Computed values

zinc-blende BeSe (F-43m), under 20 GPa pressure
functional: HSE06 hybrid DFT
calculated smallest direct gap: 6.002 eV
measured: BeSe (zincblende, F-43m) at ambient pressure: smallest direct gap = 5.5 eV (direct gap at zone centre)